Calculations on SrCaMg4Ga2Sn2 in Amm2 with HSE12 yield a density of states within about 0.2 eV of the Fermi level of 0.219 states/eV per atom.
Calculations on Ti<sub>2</sub>AlSi in P4/mmm, No. 123 with optB86b-vdW+SOC yield a density of states within about 0.2 eV of the Fermi level of 0.636 states/eV per atom.
Calculations on In<sub>3</sub>AlSb<sub>2</sub>As<sub>2</sub> in R3m, No. 160 (-2.4% equibiaxial strain in (0001)) with HSE06 yield a density of states within about 0.2 eV of the Fermi level of 0.023 states/eV per atom, an energy relative to the unstrained cell of 12.38 meV/atom and a mean in-plane stress, positive in tension of -2.823 GPa.
Calculations on HfCrSi<sub>2</sub>C<sub>4</sub> in P3m1, No. 156 (at the lattice parameters of HfMoSi<sub>2</sub>C<sub>4</sub>) with MS-PBEl yield a density of states within about 0.2 eV of the Fermi level of 0.062 states/eV per atom, a spin polarisation near the Fermi level of 95.30 % and a largest spin moment on one atom of 2.144 μB.
Calculations on Sc<sub>2</sub>C in P-3m1, No. 164 (under biaxial strain of +1% in the (0001) plane, other dimensions fixed) with WC yield a density of states within about 0.2 eV of the Fermi level of 0.953 states/eV per atom, a mean Fermi velocity of 2.089 10⁵ m/s, an energy relative to the unstrained cell of 2.790 meV/atom and a mean in-plane stress, positive in tension of 2.424 GPa.
Calculations on Sn<sub>3</sub>SSe<sub>3</sub>Te<sub>2</sub> in P3m1, No. 156 with HSE06+D3(BJ) yield a density of states within about 0.2 eV of the Fermi level of 0.087 states/eV per atom.
With HSE06, we obtain for CaSn2As in P4/mmm a density of states within about 0.2 eV of the Fermi level of 0.446 states/eV per atom.
With WC, we obtain for CaPd<sub>2</sub>Sn in R-3m, No. 166 (uniaxial strain ∥ [1-100]: +4.5%) a density of states within about 0.2 eV of the Fermi level of 0.504 states/eV per atom and a mean Fermi velocity of 6.965 10⁵ m/s.